First-principles data

HSE predicts that Sc₄O₃S₃ in P2/m (external pressure of 8 GPa) has a theoretical direct gap E_g,dir of 0.771 eV.